Computed values

[r2SCAN+U+rVV10] BaV3O8 (P2_1/m, monoclinic): energy of formation = -2.66 eV/atom
[r2SCAN] Mg3(BO3)(OH)3 (P63/m): energy of formation = -2.30 eV/atom
[r2SCAN] Sr24MnIr7O48 (P-1, triclinic): energy of formation = -2.32 eV/atom
[r2SCAN+rVV10] LaAg3Sn2 (P6/mmm, hexagonal): energy of formation = -0.20 eV/atom
[HSE06] Ba3Fe3Ge2TaO14 (P321, trigonal): energy of formation = -2.37 eV/atom
[r2SCAN+rVV10] YWN2 (Pnma, orthorhombic): energy of formation = -1.33 eV/atom
[r2SCAN] Y3MgO (Pm-3m, cubic): energy of formation = -1.31 eV/atom
[HSE06] Ca2NI (P63/mmc): energy of formation = -1.22 eV/atom
[r2SCAN] Hf15PtC8N8 (P1, triclinic): energy of formation = -1.40 eV/atom
[r2SCAN] Sr2CuAl7 (I4/mmm): energy of formation = -0.29 eV/atom
[r2SCAN] Sc6Ga2O (Fm-3m, cubic): energy of formation = -1.04 eV/atom
[r2SCAN+U] CaLaGaMoO6 (Pc): energy of formation = -2.82 eV/atom
[r2SCAN] Ho6NpO12 (R-3): energy of formation = -3.84 eV/atom
[HSE06] ordered Sn0.5Si0.5O2 (I-4, tetragonal): energy of formation = -2.12 eV/atom
[r2SCANh] Cu16Hg6InGe8SbS32 (Cm), no spin: energy of formation = -0.39 eV/atom
[r2SCAN] Er2Ru3Ge5 (Ibam): energy of formation = -0.67 eV/atom
[r2SCAN] InSb3Se6 (P2_1/m, monoclinic): energy of formation = -0.38 eV/atom
[r2SCAN] zinc oxide, non-spin-polarized: energy of formation = -1.63 eV/atom; vs measured: ZnO (wurtzite, P63mc): formation enthalpy = -83.2 kcal/mol, or -1.8 eV/atom
[PBEsol] La7GaTi8Sb8O48 (P312): energy of formation = -2.56 eV/atom
[r2SCAN] RbTi3NbO9 (Pmn2_1, orthorhombic): energy of formation = -3.13 eV/atom
[r2SCAN+rVV10] Ag2CdSiS4 (I-42m, tetragonal): energy of formation = -0.55 eV/atom
[r2SCAN] Ca2Pt3Sn5 (Pnma, orthorhombic): energy of formation = -0.77 eV/atom
[PBEsol] Y2Rh3Sn5 (Cmc2_1, orthorhombic): energy of formation = -0.76 eV/atom
[r2SCAN+rVV10] CaSn2O3 (Pcca, orthorhombic): energy of formation = -2.06 eV/atom
[r2SCANh] ordered Mg0.0625Hg0.5Zn0.4375O (R-3m, rhombohedral): energy of formation = -1.04 eV/atom
[r2SCAN] spinel cadmium indium sulfide: energy of formation = -0.81 eV/atom
[r2SCAN+D4] yttrium dichloride (R3m, rhombohedral): energy of formation = -2.40 eV/atom
[r2SCAN+rVV10] cesium antimony chloride (Pnma, orthorhombic): energy of formation = -1.72 eV/atom
[r2SCANh] CaBe15Se8S8 (Fmm2, orthorhombic): energy of formation = -1.10 eV/atom
[r2SCAN] K5ScO4 (Pmmn, orthorhombic): energy of formation = -1.93 eV/atom
[r2SCAN] BaSbO3 (R-3, rhombohedral): energy of formation = -2.20 eV/atom
[r2SCANh] LiBe7Sn8As16 (I-4, tetragonal): energy of formation = -0.24 eV/atom